We ran r2SCAN meta-GGA on rhombohedral MgFe6Ge4 (R-3m) and found that its near-Fermi-level density of states (DOS, window half-width ≈ 0.4 eV) is 0.429 states/eV per atom, its spin polarization ratio near the Fermi energy is -16.46 % and its maximum spin magnetic moment on a single atom is 2.723 μB.

When a neutral Ta vacancy (site 3 of 3) in HfTa3N6 (P21/m) (40-atom cell) is calculated with OFR2, the near-Fermi-level density of states (DOS, window half-width ≈ 0.4 eV) is 0.129 states/eV per atom.

We ran rMS-RPBEl on Mo_i (q = 0) in trigonal NbMo3S2Se6 (P3m1) (36-atom supercell) and found that its near-Fermi-level density of states (DOS, window half-width ≈ 0.4 eV) is 0.250 states/eV per atom.

When orthorhombic TaV5CrGa (Pmm2) is calculated with HSE06 hybrid DFT, the near-Fermi-level density of states (DOS, window half-width ≈ 0.4 eV) is 0.735 states/eV per atom and the V6CrGa–Ta6CrGa mixing energy (Pm-3 endmembers as reference) is 59.45 meV/atom.